We ran PBEsol on cubic ordered BaMo<sub>0.5</sub>W<sub>0.5</sub>O<sub>3</sub> (Fm-3m) (remark: doubtful) and found that its incompressibility is 194 GPa.
When tetragonal YCdAsO (P4/nmm) is calculated with MACE-MPA-0 (machine-learned potential), the incompressibility is 71 GPa.
When A15 Ti<sub>3</sub>Pt is calculated with PBEsol, the incompressibility is 172 GPa.
When tetragonal TaW<sub>4</sub>Ru<sub>4</sub> (I4/mmm) is calculated with PBEsol, the incompressibility is 296 GPa.
When tetragonal Pd<sub>4</sub>Ag<sub>2</sub>ZnGa (P4/mmm) (on the lattice of Pd4Ag2ZnHg) is calculated with PBEsol, the incompressibility is 117 GPa.
When trigonal NaLiZnS<sub>2</sub> (P3m1) is calculated with PBEsol, the incompressibility is 43 GPa.
We ran MACE-MPA-0 (machine-learned potential) on tetragonal Sc<sub>4</sub>CoCu<sub>3</sub> (P4/mmm) and found that its incompressibility is 86 GPa.
When cubic TiTaWCo (F-43m) is calculated with r2SCAN, the incompressibility is 219 GPa.